DFT results

Cu₄La₂Ge₃Si (#115) by DFT-r2SCAN → average partial charge on lanthanum by Bader partitioning 1.53 e, average partial charge on copper by Bader partitioning -0.29 e, average partial charge on germanium by Bader partitioning -0.54 e, average partial charge on silicon by Bader partitioning -0.29 e
CoVZr (#74) by DFT-r2SCAN → average partial charge on zirconium by Bader partitioning 1.28 e, average partial charge on vanadium by Bader partitioning 0.14 e, average partial charge on cobalt by Bader partitioning -1.42 e